[r²SCAN+U] AlIn3Fe2CoO10 in R3m, #160: ΔE_f = -2.0 eV atom⁻¹
[PBEsol+DMFT at 600 K with a fixed double counting] Cu4Pd in P4_2/m, #84: DMFT magnetic-ion character of the band-edge states (lesser of the two edge values, 0 if there is no gap or a broad band defines it) = 0.00 %
[r2SCAN] VSi2 (vanadium disilicide) in Cmcm, #63: ρ = 4.60 g/cm^3, energy of cohesion = 4.94 eV atom⁻¹, Fermi-level density of states = 0.451 per eV per atom [experimental value: VSi2 (C40, P6222): density = 4.71 g/cm³ (calculated from X-ray cell)]
[r²SCAN+U+rVV10] CrF5 (chromium pentafluoride) in Pbcm, #57: magnetic moment per atom = 0.0 μ_B/atom